vdW-DF gives Ti6FeCo in C2/m, #12 (remark: doubtful: it includes the strain energy of another functional's geometry) a formation energy referenced to the Immm phases of Ti3Fe and Ti3Co of 2.830 meV atom⁻¹.